When a (101)-oriented tetragonal Hf5MnSb2 surface (I4/mcm, #140) (4.9 Å thick film) is calculated with PBEsol, the E_surf is 1.59 J m⁻². When the (110) surface of Ti2TaRh3 (P4/mmm) (8.2 Å film) is calculated with PBEsol, the E_surf is 2.35 J m⁻². We ran r2SCAN on the (010) surface of Ti3Se4 (C2/m) (8.7 Å film) and found that its E_surf is 0.76 J m⁻². When a (100)-oriented tetragonal Mg2Ru2Sn surface (P4/mbm, #127) (9.9 Å thick film) is calculated with MACE-MPA-0 (machine-learned potential), the E_surf is 1.30 J m⁻².